{"compound": "Ni3Cd4", "space_group": "I4/mmm, no. 139", "method": "r²SCAN", "density of states within about 0.4 eV of the Fermi level [states/eV per atom]": 0.493}
{"compound": "SrPdAuSi2 (100)", "space_group": "I-4m2, no. 119", "system": "8.7 Å film", "method": "HISS", "remark": "doubtful: it includes the strain energy of another functional's geometry", "surface energy [J/m²]": 1.02}
{"compound": "SrZnSn2 (110)", "space_group": "P21/m, no. 11", "system": "9.8 Å film", "method": "PET-OMat-S (machine-learned potential)", "remark": "doubtful: the cells may differ in a second way, such as a distortion that only some of them made, so their differences needn't come from the stated change", "surface energy [J/m²]": 0.41}
{"compound": "Ta7Rh6", "space_group": "R-3m", "system": "(10-11) surface, 13.3 Å film", "method": "HSE06", "work function [eV]": 4.24}
{"compound": "Nb2CN (11-20)", "space_group": "P63/mmc, no. 194", "system": "4.7 Å film", "method": "HSE06", "work function [eV]": 3.80}
{"compound": "MnFePt3Ni3", "space_group": "P-4m2, no. 115", "method": "PBEsol", "lattice constant a [Å]": 3.694, "lattice constant c [Å]": 7.445}
{"compound": "Ge5Si2C", "space_group": "Cmm2, no. 35", "system": "neutral missing silicon atom (V_Si), 32-atom cell", "method": "HSE06", "density of states within about 0.4 eV of the Fermi level [states/eV per atom]": 0.170}
{"compound": "Zr3Mn3Ge2Si", "space_group": "P-62m, no. 189", "method": "r²SCAN", "remark": "doubtful", "bulk modulus [GPa]": 123}